Calculated properties

Calculations on AlRuHf (space group No. 189) with r²SCAN yield an average interband dielectric loss factor ε″ over the 800–2500 nm band of 32. With r²SCAN, we obtain for Al4GaRhY (space group No. 123) an average interband dielectric loss factor ε″ over the 800–2500 nm band of 20. With r²SCAN, we obtain for MoZr2Ge6 (space group No. 21) an average interband dielectric loss factor ε″ over the 800–2500 nm band of 35. With r²SCAN, we obtain for Y2AuGa3 (space group P3m1) an average interband dielectric loss factor ε″ over the 800–2500 nm band of 23. Calculations on PdBa2Ge (space group No. 38) with r²SCAN yield an average interband dielectric loss factor ε″ over the 800–2500 nm band of 14. With r²SCAN, we obtain for Ir2RuSc8 (space group No. 12) an average interband dielectric loss factor ε″ over the 800–2500 nm band of 24. With r²SCAN, we obtain for Zr3Rh2Sn3 (space group P-62m) an average interband dielectric loss factor ε″ over the 800–2500 nm band of 46. With r²SCAN, we obtain for Sr3Au11 (space group Immm) an average interband dielectric loss factor ε″ over the 800–2500 nm band of 44. With r²SCAN, we obtain for Al2TaHf3C2 (space group No. 156) an average interband dielectric loss factor ε″ over the 800–2500 nm band of 26. Calculations on Zr2CuZn6 (space group P-3m1) with r²SCAN yield an average interband dielectric loss factor ε″ over the 800–2500 nm band of 45. With r²SCAN, we obtain for AlAgPd2 (space group No. 123) an average interband dielectric loss factor ε″ over the 800–2500 nm band of 20. Calculations on HfNiPdZn (space group I-4m2) with r²SCAN yield an average interband dielectric loss factor ε″ over the 800–2500 nm band of 35. Calculations on ZrCuSi (space group I4/mmm) with r²SCAN yield an average interband dielectric loss factor ε″ over the 800–2500 nm band of 17. With r²SCAN, we obtain for Sn4IrMg (space group No. 140) an average interband dielectric loss factor ε″ over the 800–2500 nm band of 37. Calculations on ZrScAs (space group No. 129) with r²SCAN yield an average interband dielectric loss factor ε″ over the 800–2500 nm band of 25. With r²SCAN, we obtain for GaZn4Sc5 (space group No. 123) an average interband dielectric loss factor ε″ over the 800–2500 nm band of 13. With r²SCAN, we obtain for Al4Au3La2Sb (space group No. 115) an average interband dielectric loss factor ε″ over the 800–2500 nm band of 31. Calculations on Al2Au8Ge (space group No. 12) with r²SCAN yield an average interband dielectric loss factor ε″ over the 800–2500 nm band of 70. With r²SCAN, we obtain for Y5Ni2Sb (space group I4/mcm) an average interband dielectric loss factor ε″ over the 800–2500 nm band of 37. Calculations on V2RhS6 (space group No. 12) with r2SCAN+rVV10 yield an average interband dielectric loss factor ε″ over the 800–2500 nm band of 12. Calculations on Pa2Os3Si (space group R-3m) with r²SCAN yield an average interband dielectric loss factor ε″ over the 800–2500 nm band of 61. Calculations on Y4GaSe2S (space group P2/m) with r²SCAN yield an average interband dielectric loss factor ε″ over the 800–2500 nm band of 14. With r²SCAN, we obtain for SnHf3 (space group No. 139) an average interband dielectric loss factor ε″ over the 800–2500 nm band of 40. Calculations on InAg3 (space group No. 139) with r²SCAN yield an average interband dielectric loss factor ε″ over the 800–2500 nm band of 22. With r²SCAN, we obtain for AlTa6C3S6 (space group C2/m) an average interband dielectric loss factor ε″ over the 800–2500 nm band of 16. With r²SCAN, we obtain for Y2CoGa4Ge2 (space group I4/mmm) an average interband dielectric loss factor ε″ over the 800–2500 nm band of 22. Calculations on Ti5Sn2As2 (space group Cmce) with r²SCAN yield an average interband dielectric loss factor ε″ over the 800–2500 nm band of 41. Calculations on Mo2WNbB4 (space group No. 38) with r²SCAN yield an average interband dielectric loss factor ε″ over the 800–2500 nm band of 43. Calculations on Pt2Pd6Zr (space group No. 136) with r²SCAN yield an average interband dielectric loss factor ε″ over the 800–2500 nm band of 45. With r²SCAN, we obtain for Y2Rh3Al (space group R-3m) an average interband dielectric loss factor ε″ over the 800–2500 nm band of 31. Calculations on Y4AuTeSe2 (space group P2/m) with r2SCAN+rVV10 yield an average interband dielectric loss factor ε″ over the 800–2500 nm band of 22. Calculations on SnNb4C2As (space group No. 187) with r²SCAN yield an average interband dielectric loss factor ε″ over the 800–2500 nm band of 39.